Within r²SCAN, interstitial H in amorphous In-Ga-Zn oxide (In:Ga:Zn = 1:1:4) (156-atom sample no. 5) (remark: a learned potential made the glass; the activation energy is too high, to judge by measurements) is found to have a long-range migration barrier from the deepest site (charge +1) of 1.22 eV. Within HSE06 (relaxed in HSE06), hydrogen interstitial defect in amorphous In-Ga-Mg oxide of metal composition In:Ga:Mg = 1:1:1 (mean over samples) (remark: a learned potential made the glass; the activation energy is too high, to judge by measurements on In-Ga-Zn oxides) is found to have a long-range migration barrier from the deepest site (charge +1) of 1.49 eV. Within HISS, an O vacancy in amorphous In-Ga oxide (In:Ga = 1:2) (180-atom sample no. 3) (remark: a learned potential made the glass; not checked against measurements) is found to have a long-range migration barrier from the deepest site (charge +2) of 1.60 eV. H_i in low-density a-InGaZnO4 (ρ = 4.75 g/cm³) (168-atom sample no. 7) was studied in DD-PBE0 (remark: a learned potential made the glass; the activation energy is too high, to judge by measurements), where its long-range migration barrier from the deepest site (charge +1) equals 1.42 eV. Within HSE06, interstitial H in amorphous In-W-Zn oxide (In:W:Zn = 3:1:2) (155-atom sample no. 5) (remark: a learned potential made the glass; the activation energy is too high, to judge by measurements on In-Ga-Zn oxides) is found to have a long-range migration barrier from the deepest site (charge +1) of 1.27 eV. interstitial hydrogen in amorphous indium magnesium oxide (In:Mg = 5:1) (145-atom sample no. 4) was studied in HISS (remark: a learned potential made the glass; the activation energy is too high, to judge by measurements on In-Ga-Zn oxides), where its long-range migration barrier from the deepest site (charge +1) equals 1.24 eV. Within HISS, interstitial H in amorphous In-Ga-Sn oxide (In:Ga:Sn = 4:1:1) (155-atom sample no. 4) (remark: a learned potential made the glass; the activation energy is too high, to judge by measurements on In-Ga-Zn oxides) is found to have a long-range migration barrier from the deepest site (charge +1) of 1.82 eV. Within HSE06, interstitial H in amorphous In-Si-Zn oxide (In:Si:Zn = 3:1:2) (145-atom sample no. 2) (remark: a learned potential made the glass; the activation energy is too high, to judge by measurements on In-Ga-Zn oxides) is found to have a long-range migration barrier from the deepest site (charge +1) of 1.42 eV. hydrogen interstitial defect in amorphous In-Ga-Zn oxide of metal composition In:Ga:Zn = 5:1:3 (168-atom sample no. 4) was studied in DD-PBE0 (remark: a learned potential made the glass; the activation energy is too high, to judge by measurements), where its long-range migration barrier from the deepest site (charge +1) equals 1.20 eV. interstitial H in amorphous In-Zn oxide (In:Zn = 2:1) (168-atom sample no. 4) was studied in DD-PBE0 (remark: a learned potential made the glass; the activation energy is too high, to judge by measurements), where its long-range migration barrier from the deepest site (charge +1) equals 1.23 eV. Within r²SCAN, interstitial H in amorphous In-Ga-Zn oxide (In:Ga:Zn = 10:1:1) (177-atom sample no. 7) (remark: a learned potential made the glass; the activation energy is too high, to judge by measurements) is found to have a long-range migration barrier from the deepest site (charge +1) of 1.19 eV.